Crystal & Space group & Case & Functional & Remark & Result \\
\hline
ZrO$_{2}$:Ga (6.25 cat%) in the monoclinic P21/c phase with compensating V_O on 1.56% of sites & - & -3% biaxial strain relative to the polar phase's (001) plane, lowest-energy orientation for this phase, one Zr$_{30}$Ga$_{2}$O$_{63}$ SQS cell & DFT-PBEsol & not checked against measurements & energy relative to the polar orthorhombic Pca2_1 film -39.3 meV per formula unit \\
adsorbate-free β-Si$_{3}$N$_{4}$(10$\bar{1}$0) & - & C atom (bonded to 3 H and Si; C-Si 1.87 Å) of intact adsorbed SiMe3(NMe2), adsorbed at an areal density of 0.76/nm² & r²SCAN ΔSCF on r²SCAN+rVV10 geometries & its lab check passed, but had no case like this; a bond of the surface opens & binding energy E$_{b}$ of the carbon 1s level with respect to the vacuum level of the surface without adsorbates (calibrated to one measured line) 290.85 eV \\
atomic Cl adlayer on Rh(100) & - & in-plane cell area 1.16 nm² & optB88-vdW//rev-vdW-DF2 & - & average formation energy per adsorbate at a coverage of 0.9 nm⁻², relative to gas-phase Cl$_{2}$ -2.39 eV; average formation energy per adsorbate at a coverage of 3.4 nm⁻², relative to gas-phase Cl$_{2}$ -2.35 eV; average formation energy per adsorbate at a coverage of 5.2 nm⁻², relative to gas-phase Cl$_{2}$ -2.26 eV; average formation energy per adsorbate at a coverage of 6.9 nm⁻², relative to gas-phase Cl$_{2}$ -2.17 eV; average formation energy per adsorbate at a coverage of 7.7 nm⁻², relative to gas-phase Cl$_{2}$ -2.05 eV; average formation energy per adsorbate at a coverage of 8.6 nm⁻², relative to gas-phase Cl$_{2}$ -1.94 eV \\
the reaction CHC(O)CHC(O)O* + O* → CC(O)CHC(O)O* + OH* on Pt(111) & - & - & r²SCAN+rVV10//rev-vdW-DF2 & not checked against measurements & Δ$_{r}$E for separately adsorbed species 0.08 eV \\
zirconium silicide (ZrSi$_{2}$) & #63 & interstitial Cl ($\mathrm{Cl_{i}}$) diffusion, kick-out configuration with Cl in place of Si at the energy minimum, transport along the fastest axis [100], HCl/H$_{2}$ atmosphere with 1 bar of each gas, hypothetical dilute solution with no compound forming & RPBE + harmonic transition-state theory on rescaled r²SCAN geometries and vibrations & not checked against measurements; one saddle of the network is mostly a move of host atoms, with an assumed prefactor; reaching this path from the most stable site may cost more & log₁₀ of the permeability Φ (atoms m⁻¹ s⁻¹) at 100 °C -65.7; log₁₀ of the permeability Φ (atoms m⁻¹ s⁻¹) at 400 °C -28.8; log₁₀ of the permeability Φ (atoms m⁻¹ s⁻¹) at 800 °C -11.6 \\
amorphous In-Zn-O with In:Zn = 1:2 & - & O atom (bonded to 4 Zn; 3.65 Å from the defect) at an O vacancy with one H 3.9 Å away (charge -1; as H on metal; the missing O was bonded to 1 In and 3 Zn; the metals nearest to the vacant site are In at 1.7 Å, Zn at 1.8 Å, In at 2.4 Å, In at 2.5 Å and Zn at 3.2 Å) & HSE06 on r²SCAN geometries & such values missed their lab check; a learned potential made the glass; it may ionize in a larger cell; metals trap two of the electrons, and in HSE06 such forms are almost never as stable as charge +1; includes a lasting rearrangement of the glass & ¹⁷O quadrupolar coupling constant C_Q 1.42 MHz \\
initially clean MgO(100) with 5.7 nm⁻² of O replaced, each by 2 Cl & - & reaction O(surface) + 2 HCl(g) → 2 Cl(surface) + H2O(g), surface area of 1.41 nm² per cell & HSE06//r²SCAN+rVV10 & not checked against measurements; a rebuilt layer, which a real surface needn't reach & mean reaction energy between 2.8 nm⁻² and this coverage -0.87 eV \\
AlN(0001):NH$_{2}$(0.75 ML)+NH$_{3}$(0.25 ML) on top Al atoms & - & recoil ejection of Al(NH2) from the surface, T = 0 K, supercell area 1.00 nm², outward normal recoil of the whole Al(NH$_{2}$) species, with its Al atom 2.42 Å deeper than the topmost atom and 3 Al–N bonds to the surface & DFT-r2SCAN & - & average Al-N bond length to the surface before the kick 1.90 Å; r(Al–N) within the group, before the kick 1.86 Å; mean N-H bond length within the group before the kick 1.01 Å; total Bader charge of the group before recoil 1.62 e; pre-recoil Bader charge Q$_{B}$ of the Al that receives the kick 2.40 e; mean Bader charge on the bonded N neighbors before the kick -2.39 e \\
gas-phase abstraction reaction of IrCl(CO)$_{3}$ with SiCl$_{3}$ to give Ir(CO)$_{3}$ and SiCl$_{4}$ & - & - & ωB97M-V//ωB97X-D3(BJ) & this method missed its lab check on activation energies; strong spin-orbit coupling is left out & activation enthalpy ΔH‡ at 298 K for the doublet pathway from isolated reactants -60.2 kJ/mol \\
free-standing (001) slab of polar orthorhombic (Pca21) Hf$_{0.5}$Zr$_{0.5}$O$_{2}$ with 6 cation layers & - & polar axis c, Hf and Zr in alternate planes, 1×2 cell, with 2 × (OH⁻ added on the positive face and H⁺ added on the negative face), doped with 1 Ta for Hf and 1 N for O per 53 Å² cell, dopants in the outermost cation layer at the polarization's positive face & LDA on r²SCAN+rVV10 geometries & the same calculation in r2SCAN+rVV10 missed its lab check; includes a lasting rearrangement of the host & Ta dopant segregation energy from the center of the film (negative favors segregation) -1.216 eV per Ta \\
ordered Hf$_{0.5}$Zr$_{0.5}$O$_{2}$ & #7 & Hf-site Rh, N↑ − N↓ equivalent to 0 μB at q = -3 and 1 μB at q = -4, higher-lying local minimum at q = -3 & DFT-r2SCAN & it has rearranged away from the named sites; one charge is never the lowest (negative U); the host also self-traps holes; such energies were too low in their lab check & vertical emission energy for radiative hole capture at charge state -4 2.43 eV \\
PtAl2 & Fm-3m & fluorite-type structure, in shear on (111) along [1-10], other stresses relaxed & DFT-r2SCAN & past the first instability in r2SCAN & minimum eigenvalue of the acoustic tensor at 10.5% shear strain 7.5 GPa \\
InSb (F-43m) with S replacing 1.56% of the Sb atoms (2.3×10²⁰ cm⁻³) & - & ordered doping with neutral centers, lattice parameters constrained to undoped r2SCAN+rVV10 values, excluding spin-orbit coupling & DFT-r2SCAN & not checked against measurements & shift of the lowest split CBM level upon doping -0.133 eV; spectral weight of the lowest level of the split conduction band edge 87 %; conduction band edge shift ΔE$_{c}$ on doping (second-lowest split level) 0.473 eV; unfolded spectral weight of the second-lowest component of the split conduction band minimum 10 % \\
aqueous reaction H15FSi10 (SMILES F[Si]12[SiH2][SiH]3[SiH2][SiH]([SiH2][SiH]([SiH2]3)[SiH2]1)[SiH2]2) + S(O)2(OH)(OOH) → H15FOSi10 (SMILES F[Si]12O[SiH2][SiH]3[SiH2][SiH]([SiH2][SiH]([SiH2]3)[SiH2]1)[SiH2]2) + H2SO4 & - & non-ionized species at 1 mol·L⁻¹ in pure water, solvent not modeled explicitly & LC-ωPBE-D3(BJ)/SMD//B3LYP-D4 & checked against only a few measurements & reaction free energy at 25 °C -514.1 kJ/mol \\
TS1 for Si–N bond cleavage in Si(OH)$_{3}$–NHSiH$_{3}$ (silicon nitride cluster model) by HF$_{2}$⁻ in water & - & 4 further explicit waters, etchant at 1 mol/L, associative path; at this point: Si-F forms and H transfer & ωB97M-V/SMD//B3LYP-D4 & - & WBI of the Si–N bond to the leaving group 0.78; IAO partial charge of the central Si 1.86 e; IAO partial charge of the leaving nitrogen atom -1.19 e; Wiberg index of the developing Si···F bond 0.19 \\
surface decomposition of CH$_{2}$NH$_{2}$* to CHNH$_{2}$* + H* on the Al termination of NiAl(100) & - & - & RPBE//rev-vdW-DF2 & not checked against measurements & Δ$_{r}$E for separately adsorbed species 0.32 eV \\
V_S–2F complex near the a-Al$_{2}$O$_{3}$/monolayer MoS$_{2}$ interface & - & 1.5 Å from interface 1, on the MoS$_{2}$ monolayer side & HSE06+D3(BJ) & one site in one model; its depth differs with its charge; this method missed its lab check & isotropic 95Mo hyperfine parameter at the most spin-polarized atom in charge state -1 57.7 MHz \\
reaction Ru(Me-amd)2(CO)2* → Ru(Me-amd)2(CO)* + CO* on Ru(0001) precovered with 15.7 Zn per nm² & - & 1.59 nm² cell, Me-amd: N,N'-dimethylacetamidinate & harmonic transition-state theory on rev-vdW-DF2 & this method missed its lab check on clean surfaces' barriers; may be too fast, as any rise to the separated fragments isn't counted & log10 k$_{f}$(200 °C) in s⁻¹ -2.4; log10 k$_{f}$(300 °C) in s⁻¹ -0.2; log10 k$_{f}$(400 °C) in s⁻¹ 1.3; log10 of the reaction probability per gas-surface collision at 300 °C -14.3 \\
HfAl$_{2}$O$_{5}$ glass & - & one triplet O2 molecule, at one cell's bottleneck, in a ring of 3 Al, 2 Hf and 5 O atoms, centred 1.55 Å from the nearest atom of the undisturbed glass, closest contact O to Al 2.09 Å & r²SCAN+rVV10 & not checked against measurements; a learned potential made the glass; bonds of the glass change; the search can miss sites where the gas takes an electron or reacts; for the intact gas, which may also react with the glass; the gas is partly an ion, which semilocal DFT favours; the barrier is only a lower bound for its path; a lower path may be missing & E$_{a}$ for permeation (highest transition state on the easiest route through the glass vs. the free gas) 3.46 eV; percolation barrier for diffusion through the glass, measured from the deepest site 2.84 eV; ZPVE contribution to the permeation energy barrier 0.06 eV \\
Cl diffusion along the Σ11 symmetric tilt grain boundary of fcc Ag with boundary plane (113) and tilt axis [1$\bar{1}$0] & - & - & DFT-PBEsol & the same calculation in r2SCAN missed its lab check & Q along [1$\bar{1}$0] (formation + migration) 1.05 eV; Q along [33$\bar{2}$] (formation + migration) 1.44 eV; activation energy in the easiest direction minus the bulk value -0.36 eV; activation enthalpy of s·δ·D$_{gb}$ relative to volume diffusion, lowest-energy direction -0.59 eV \\
TiSi$_{2}$O$_{6}$ glass & - & reaction Ti-O + NH3 → Ti-NH2 + H-O of one molecule with one Ti-O bond, single site chosen for a low-energy product: bond length 2.18 Å, Ti under attack bound to 6 O, departing O bound to 3 Ti with angles of 92° and 98° to that bond & PBE0-D3(BJ) on r²SCAN+rVV10 geometries & barely checked against measurements; a learned potential made the glass; other bonds change too; probably about 0.2 eV too low, to judge by coupled cluster on molecules; the search is unsure in glasses with a metal; includes the molecule's move from another atom, where it may react more easily & activation energy relative to the molecule's lowest-energy state next to the bond 1.19 eV \\
Si & #227 & Cl_i at the undissociated 60° dislocation core, Burgers vector 1/2⟨110⟩, line along ⟨110⟩, glide plane (111), core structure: glide set, with a 5/7 ring and its core atoms paired along the line, one defect per 15.4 Å of line & HSE06 on r²SCAN geometries & not checked against measurements & equilibrium charge state q at the dislocation core for E$_{F}$ = E$_{VBM}$ + E$_{g}$/2 1 e; equilibrium charge state q in the bulk for E$_{F}$ = E$_{VBM}$ + E$_{g}$/2 1 e; charge transition level ε(+1/0) in the bulk, relative to the VBM 1.10 eV \\
iridium oxide (IrO$_{2}$) & #136 & O-site Sb & optB86b-vdW on r²SCAN geometries & not checked against measurements & dissolution energy of Sb with bulk Sb and O$_{2}$ as reference states 7.35 eV \\
reaction Co(iPr-amd)2* + H* → Co(iPr-amd)* + HiPr-amd* on Co(0001) & - & HiPr-amd: N,N'-diisopropylacetamidine, iPr-amd: N,N'-diisopropylacetamidinate & harmonic transition-state theory on rev-vdW-DF2 & this method missed its lab check on barriers; a lower minimum lies just before the saddle; DFT didn't follow the whole path & log10(k$_{f}$/s⁻¹) at 200 °C, per site at unit coverages 4.2; log10(k$_{f}$/s⁻¹) at 300 °C, per site at unit coverages 6.0; log10(k$_{f}$/s⁻¹) at 400 °C, per site at unit coverages 7.2 \\